| Crystal | Symmetry | Case | Theory | Remark | Calculated band-gap energy [eV] | measured |
|---|---|---|---|---|---|---|
| Al3 La2 Ni4 Si1 | P-4m2 | in the unit cell of La₂Pd₄Al₃Si | HSE06 hybrid DFT | - | 0.00 | - |
| Au1 N1 V3 | P4/mmm | in the unit cell of Mn₃AuN | r2SCAN meta-GGA | - | 0.00 | - |
| Pd1 Ta4 | I4/m | under 7.5 GPa pressure | BEEF-vdW | - | 0.00 | - |
| C₁₀H₁₄O₄Pt | P-1 | -0.8% equibiaxial strain in (001) | rev-vdW-DF2 | - | 2.28 | - |
| alpha-CO | - | ε = -3.6% along [001], all other strain components zero | DD-RSH-CAM | doubtful: the cells may differ in a second way, such as a distortion that only some of them made, so their differences needn't come from the stated change | 12.58 | - |
| Mn1 Sb4 Se8 | R-3m | +1.6% equibiaxial strain in (0001) | r2SCAN meta-GGA | - | 0.00 | - |
| Ge1 Pt1 S3 Se1 | Pm | - | HSE06 hybrid DFT | - | 1.58 | - |
| Ag1 Au1 K2 Se2 | C2/m | in the unit cell of K₂AgAuS₂ | DSH | - | 3.32 | - |
| Al2 C1 Cr5 N2 | R-3m | ferromagnetic (11-20) planes stacked antiferromagnetically | GAM | - | 0.00 | - |
| Al2 O1 | I4₁/amd | in the unit cell of Sc₂O | HSE06 hybrid DFT | - | 0.00 | - |
| Ca2Ag2GaSn3 | Cm | at 0.5 GPa | HSE06 hybrid DFT | - | 0.00 | - |
| Cu6 Ge1 Mg1 | Cmmm | atomic ordering with P4/mmm symmetry | DFT-LDA | - | 0.00 | - |
| C20H28F2O4 | P21/c | - | DD-r²SCANH | - | 7.22 | - |
| Sn1 V2 | I4/mmm | +4.5% equibiaxial strain in (001) | BLYP | - | 0.00 | - |
| Ir4 Mg1 Sc1 | F-43m | in the unit cell of MgYIr₄ | DFT (PBEsol) | - | 0.00 | - |
| Sc2 Se1 Te2 | R3m | - | r²SCAN+rVV10 | - | 0.63 | - |
| Ge3Si3C4 | Imm2 | +2.25% shear strain between [010] and [100] | HSE06 hybrid DFT | - | 0.00 | - |
| O4 Si1 Zn2 | I-42d | - | HSE06 hybrid DFT | - | 4.66 | O4 Si1 Zn2 (willemite, R-3): band gap = 5.4 eV |
| Nb1 S1 Te1 | Cm | - | optB86b-vdW | - | 0.00 | - |
| RbAuSe | Cmcm | +2% biaxial strain in the (001) plane, other dimensions held | HSE06 hybrid DFT | - | 2.67 | - |
| Pt4Au2Se3S3 | P3m1 | - | HSE03 | - | 0.00 | - |
| Pb2FeTaO6 | Pmm2 | - | HSE06 hybrid DFT | not the ground state | 2.12 | - |
| Ba1 Br6 Ge1 | Fm-3m | - | HSE06 hybrid DFT | - | 1.80 | - |
| Au4CuBi4 | I-42m | at 2 GPa | r2SCAN meta-GGA | - | 0.00 | - |
| Sb2CuTe4 | P3m1 | - | HSE06 hybrid DFT | - | 0.00 | - |
| C₁₂H₁₈Cd₂Cl₄N₆Te₂ | P-1 | - | HSE06+D3(BJ) | - | 2.78 | - |
| Ca3HfSnO7 | I4mm | - | r2SCAN meta-GGA | - | 3.85 | - |
| Cu4 P3 S4 | P-1 | - | HSE06 hybrid DFT | - | 1.99 | - |
| Cd1 Hg3 S2 Se2 | Cmm2 | - | HSE06 hybrid DFT | - | 0.45 | - |
| mu-Nb₆Co₇ | - | - | PBEsol+SOC | - | 0.00 | - |
| Cd2HgZnSe4 | Amm2 | - | HSE06 hybrid DFT | - | 1.09 | - |
| Mo1 Ni3 | Pmmn | +2.4% equibiaxial strain in (010), other strain components zero | r2SCAN meta-GGA | - | 0.00 | - |